1. trigonal CoRhTeO$_6$ [P$\bar{3}$1c]: r2SCAN+U principal component of the electric field gradient at the tellurium site 5.82 ×10²¹ V/m², asymmetry parameter of the electric field gradient at Te 0.01, principal component of the electric field gradient at the oxygen site -11.3 ×10²¹ V/m², asymmetry parameter of the electric field gradient at O 0.51, magnitude of the O quadrupole coupling constant 6.99 MHz, highest O NQR frequency 2.00 MHz
2. monoclinic V$_8$Cr$_2$Mn [C2/m]: r2SCAN principal component of the electric field gradient at the chromium site 0.36 ×10²¹ V/m², asymmetry parameter of the electric field gradient at Cr 0.14, magnitude of the Cr quadrupole coupling constant 1.30 MHz, highest Cr NQR frequency 0.652 MHz, principal component of the electric field gradient at the manganese site -0.51 ×10²¹ V/m², asymmetry parameter of the electric field gradient at Mn 0.51
3. hexagonal Ca$_3$ZnAl$_3$Ge$_2$ [P$\bar{6}$2m]: r2SCAN principal component of the electric field gradient at the calcium site 1.27 ×10²¹ V/m², asymmetry parameter of the electric field gradient at Ca 0.35, magnitude of the Ca quadrupole coupling constant 1.25 MHz, highest Ca NQR frequency 0.264 MHz, principal component of the electric field gradient at the aluminum site -0.43 ×10²¹ V/m², asymmetry parameter of the electric field gradient at Al 0.63
4. Sm11Ni4In9 [Cmmm]: r2SCAN principal component of the electric field gradient at the nickel site 6.69 ×10²¹ V/m², asymmetry parameter of the electric field gradient at Ni 0.59, magnitude of the Ni quadrupole coupling constant 26.2 MHz, highest Ni NQR frequency 13.8 MHz
5. tetragonal Y$_2$MgPt$_4$Ga$_3$ [P$\bar{4}$m2]: r2SCAN principal component of the electric field gradient at the yttrium site 4.53 ×10²¹ V/m², asymmetry parameter of the electric field gradient at Y 0.10, principal component of the electric field gradient at the magnesium site -0.97 ×10²¹ V/m², asymmetry parameter of the electric field gradient at Mg 0.00, magnitude of the Mg quadrupole coupling constant 4.69 MHz, highest Mg NQR frequency 1.41 MHz
6. rhombohedral Y$_8$C$_3$O [R$\bar{3}$m]: r2SCAN+rVV10 principal component of the electric field gradient at the carbon site 0.65 ×10²¹ V/m², asymmetry parameter of the electric field gradient at C 0.84, principal component of the electric field gradient at the oxygen site 0.51 ×10²¹ V/m², asymmetry parameter of the electric field gradient at O 0.00, magnitude of the O quadrupole coupling constant 0.316 MHz, highest O NQR frequency 0.095 MHz
7. rhombohedral MnTi(SO$_4$)$_3$ [R3c]: r2SCAN+U principal component of the electric field gradient at the manganese site -1.04 ×10²¹ V/m², asymmetry parameter of the electric field gradient at Mn 0.00, magnitude of the Mn quadrupole coupling constant 8.33 MHz, highest Mn NQR frequency 2.50 MHz, principal component of the electric field gradient at the titanium site -1.02 ×10²¹ V/m², asymmetry parameter of the electric field gradient at Ti 0.00
8. orthorhombic Sr$_2$SnTe$_3$ [Immm]: r2SCAN+rVV10 principal component of the electric field gradient at the strontium site -0.89 ×10²¹ V/m², asymmetry parameter of the electric field gradient at Sr 0.39, magnitude of the Sr quadrupole coupling constant 6.59 MHz, highest Sr NQR frequency 1.09 MHz, principal component of the electric field gradient at the tin site 1.03 ×10²¹ V/m², asymmetry parameter of the electric field gradient at Sn 0.60
9. Y2Zn5Al3 [Ibam]: r2SCAN principal component of the electric field gradient at the yttrium site 3.87 ×10²¹ V/m², asymmetry parameter of the electric field gradient at Y 0.00
10. rhombohedral Pd$_2$ZnIn$_4$ [R$\bar{3}$m]: r2SCAN principal component of the electric field gradient at the palladium site -3.05 ×10²¹ V/m², asymmetry parameter of the electric field gradient at Pd 0.00, magnitude of the Pd quadrupole coupling constant 48.6 MHz, highest Pd NQR frequency 14.6 MHz, principal component of the electric field gradient at the zinc site -7.88 ×10²¹ V/m², asymmetry parameter of the electric field gradient at Zn 0.00
11. orthorhombic K$_2$NaSnCl$_5$ [Cmc2$_1$]: r2SCAN+rVV10 principal component of the electric field gradient at the sodium site 0.55 ×10²¹ V/m², asymmetry parameter of the electric field gradient at Na 0.79, magnitude of the Na quadrupole coupling constant 1.38 MHz, highest Na NQR frequency 0.758 MHz, principal component of the electric field gradient at the tin site 6.79 ×10²¹ V/m², asymmetry parameter of the electric field gradient at Sn 0.43
12. BaAg2CrS4 [I-42m]: r2SCAN principal component of the electric field gradient at the silver site 10.7 ×10²¹ V/m², asymmetry parameter of the electric field gradient at Ag 0.00, principal component of the electric field gradient at the barium site -1.85 ×10²¹ V/m², asymmetry parameter of the electric field gradient at Ba 0.00, magnitude of the Ba quadrupole coupling constant 10.6 MHz, highest Ba NQR frequency 5.28 MHz
13. tetragonal Hf$_2$ZnSb$_3$ [P$\bar{4}$m2]: r2SCAN principal component of the electric field gradient at the hafnium site 2.38 ×10²¹ V/m², asymmetry parameter of the electric field gradient at Hf 0.25, magnitude of the Hf quadrupole coupling constant 194 MHz, highest Hf NQR frequency 41.2 MHz, principal component of the electric field gradient at the zinc site -1.03 ×10²¹ V/m², asymmetry parameter of the electric field gradient at Zn 0.00
14. tetragonal HfNbPd [P4/nmm]: r2SCAN principal component of the electric field gradient at the hafnium site -3.23 ×10²¹ V/m², asymmetry parameter of the electric field gradient at Hf 0.00, magnitude of the Hf quadrupole coupling constant 263 MHz, highest Hf NQR frequency 56.4 MHz, principal component of the electric field gradient at the niobium site 5.86 ×10²¹ V/m², asymmetry parameter of the electric field gradient at Nb 0.00
15. C22H16N2 [P-1]: r2SCAN+rVV10 principal component of the electric field gradient at the nitrogen site -9.27 ×10²¹ V/m², asymmetry parameter of the electric field gradient at N 0.29, magnitude of the N quadrupole coupling constant 4.58 MHz, highest N NQR frequency 3.76 MHz
16. monoclinic K$_3$TlIn$_2$I$_6$ [C2/m]: r2SCAN+rVV10 principal component of the electric field gradient at the thallium site -0.194 ×10²¹ V/m², asymmetry parameter of the electric field gradient at Tl 0.17, principal component of the electric field gradient at the indium site -0.056 ×10²¹ V/m², asymmetry parameter of the electric field gradient at In 0.20, magnitude of the In quadrupole coupling constant 1.04 MHz, highest In NQR frequency 0.173 MHz